MACE-MPA-0 (machine-learned potential) predicts that orthorhombic NbTaTi2O8 [No. 21] (remark: without LO-TO splitting) has a highest zone-center phonon of 654 cm⁻¹.
PET-OMat-S+D3(BJ) (machine-learned potential) gives monoclinic Al4Ge4Te3S [No. 6] (remark: without LO-TO splitting) a highest zone-center phonon of 402 cm⁻¹.
PET-OMat-S (machine-learned potential) gives rhombohedral W2RuCo3 [No. 166] (remark: without LO-TO splitting) a highest zone-center phonon of 386 cm⁻¹.
rev-vdW-DF2 gives rhombohedral H4GeNI3 [No. 146] (remark: doubtful: it relaxed to a cell whose proportions differ from the given one's by over 8%; without LO-TO splitting) a highest zone-center phonon of 3221 cm⁻¹.
DFT (PBEsol) predicts that tetragonal MnCoHfSi2 [No. 119] (remark: without LO-TO splitting) has a highest zone-center phonon of 485 cm⁻¹.
MACE-MPA-0 (machine-learned potential) gives WIr2Co [P4/mmm] (remark: without LO-TO splitting) a highest zone-center phonon of 198 cm⁻¹.
HSE06 hybrid DFT predicts that Fe7Pt [Pmmm] (remark: without LO-TO splitting) has a highest zone-center phonon of 297 cm⁻¹.
HSE06 hybrid DFT predicts that rhombohedral LaRhH6 [No. 166] (remark: without LO-TO splitting) has a highest zone-center phonon of 2024 cm⁻¹.